DFT results

1. Mg3ZnSe4 in P-43m, No. 215, substitutional Li on the Mg site (Li_{Mg}): r²SCAN+rVV10 with HSE06 band edges (remark: further charges may be stable) number of unpaired electrons in the 0 charge state 1, number of unpaired electrons in the -1 charge state 0.00
2. trimagnesium diborate in Pnnm, No. 58, Mg monovacancy (V_{Mg}), 2a site at (0, 0, 0): r²SCAN with HSE06 band edges number of unpaired electrons in the -1 charge state 1, number of unpaired electrons in the -2 charge state 0.00
3. Zn2SnSe4 in I-4, Mn on Sn's site: r²SCAN+rVV10 with HSE06 band edges number of unpaired electrons in the +1 charge state 2, number of unpaired electrons in the 0 charge state 3, number of unpaired electrons in the -1 charge state 4, number of unpaired electrons in the -2 charge state 5
4. hafnium titanate in P-1, No. 2, Hf monovacancy (V_{Hf}): r²SCAN with HSE06 band edges number of unpaired electrons in the +3 charge state 1, number of unpaired electrons in the +2 charge state 0.00, number of unpaired electrons in the +1 charge state 1, number of unpaired electrons in the 0 charge state 2, number of unpaired electrons in the -4 charge state 0.00
5. BiSbTe3 in P2/m, No. 10, substitutional Ta on the Bi site (Ta_{Bi}): r²SCAN+rVV10 with HSE06 band edges (remark: further charges may be stable) number of unpaired electrons in the +2 charge state 0.00, number of unpaired electrons in the +1 charge state 1, number of unpaired electrons in the 0 charge state 2
6. Ba2TiSi2O8 in P4bm, P on Si's site: r²SCAN with HSE06 band edges (remark: further charges may be stable) number of unpaired electrons in the +1 charge state 0.00, number of unpaired electrons in the 0 charge state 1, number of unpaired electrons in the -1 charge state 0.00
7. Sr4SbAsO in I4mm, No. 107, substitutional N on the O site (N_{O}): r²SCAN+rVV10 with HSE06 band edges (remark: further charges may be stable) number of unpaired electrons in the 0 charge state 1, number of unpaired electrons in the -1 charge state 0.00
8. potassium germanyl phosphate in Pna21, No. 33, substitutional N on the O site (N_{O}), 4a site at (0.11, 0.81, 0.53): r²SCAN with HSE06 band edges number of unpaired electrons in the +1 charge state 0.00, number of unpaired electrons in the 0 charge state 1, number of unpaired electrons in the -1 charge state 0.00
9. C6H3Cl2OTl in P21/c, No. 14, C monovacancy (V_{C}), Wyckoff position 4e at (0.46, 0.19, 0.6): r²SCAN+rVV10 with HSE06 band edges (remark: further charges may be stable) number of unpaired electrons in the +1 charge state 1, number of unpaired electrons in the 0 charge state 0.00
10. GeO in Pca21, interstitial Ge: r²SCAN+rVV10 with HSE06 band edges number of unpaired electrons in the +2 charge state 0.00, number of unpaired electrons in the 0 charge state 0.00, number of unpaired electrons in the -1 charge state 1, number of unpaired electrons in the -2 charge state 0.00
11. AlSiP3 in Pnma, Si vacancy: r²SCAN with HSE06 band edges number of unpaired electrons in the +2 charge state 0.00, number of unpaired electrons in the +1 charge state 1
12. In3AlN4 in Cm, No. 8, substitutional Mg on the In site (Mg_{In}), 2a site at (0, 0, 0): r²SCAN with HSE06 band edges (remark: further charges may be stable) number of unpaired electrons in the 0 charge state 1, number of unpaired electrons in the -1 charge state 0.00
13. zinc diarsenide in P43212, No. 96, substitutional S on the As site (S_{As}), crystallographic site 8b, atomic coordinates (0.0, 0.98, 0.87): r²SCAN with HSE06 band edges number of unpaired electrons in the +1 charge state 0.00, number of unpaired electrons in the 0 charge state 1, number of unpaired electrons in the -1 charge state 0.00
14. WMoS4 in Amm2, N on S's site, site 4e at 0.5 0.12 0.83: r²SCAN+rVV10 with HSE06 band edges number of unpaired electrons in the 0 charge state 1, number of unpaired electrons in the -1 charge state 0.00
15. Ca2ZrO4 in Pbam, No. 55, substitutional Al on the Zr site (Al_{Zr}): r²SCAN with HSE06 band edges number of unpaired electrons in the +1 charge state 0.00, number of unpaired electrons in the 0 charge state 1, number of unpaired electrons in the -1 charge state 0.00
16. Cu2HgSiTe2S2 in C2, No. 5, substitutional Eu on the Hg site (Eu_{Hg}): r²SCAN with HSE06 band edges number of unpaired electrons in the 0 charge state 7